Calculated properties

Within PBEsol, the band of the antisymmetric Si-O stretch of OH bonded to Si (one mode per cell) at the reacting site before the step Si-O-H* + HfCl4 → Si-O-HfCl3* + HCl (earlier: SiCl4 binds at O-H and loses Cl as HCl, then H2O replaces the grafted group's Cl with OH, releasing HCl (three times)) on hydroxylated α-cristobalite SiO2(101) (single silanols, 4.9 OH/nm²) (simulation cell of 1.6 nm²) is found to have an avg. bond length (stretching bonds) of 1.632 Å.

Within rev-vdW-DF2, the band of the Ge-Si stretch of SiH2 bonded to Cl and Ge (one mode per cell) at the reacting site after the step SiH3Cl(g) → SiH2Cl* + H* (at neighbouring atoms of two dimers in one row (bare Si and bare Ge)) on clean, 2×1-reconstructed (001) face of silicon (simulation cell of 2.4 nm²) (remark: the product may have lower forms) is found to have an avg. bond length (stretching bonds) of 2.382 Å.

Within rev-vdW-DF2, the band of the C-H stretch of CH3 bonded to N (mixed with the symmetric C-H stretch of CH3 bonded to N; the lower in wavenumber of 2 such; one mode per cell) at the reacting site before the step N-Hf(NH2)(NMe2)2* + NH3 → N-Hf(NH2)2(NMe2)* + HNMe2 (earlier: Hf(NMe2)4 binds at N-H and loses NMe2 as HNMe2, then NH3 replaces the grafted group's NMe2 with NH2, releasing HNMe2) on β-Si3N4(0001) with 6.0 NH2 and 6.0 NH per nm² (1.5 nm² cell) is found to have an avg. bond length (stretching bonds) of 1.114 Å.

The band of the antisymmetric Hf-O stretch of O bonded to two Hf (mixed with the bend of OH bonded to two Hf; one mode per cell) at the reacting site after the step O-H* + HfCl4 → O-HfCl3* + HCl on amorphous HfO2 surface with 6.7 OH groups per nm² (simulation cell of 1.2 nm²) was studied in PBEsol (remark: one small patch, and a learned potential made the glass; the product may have lower forms), where its avg. bond length (stretching bonds) equals 1.910 Å.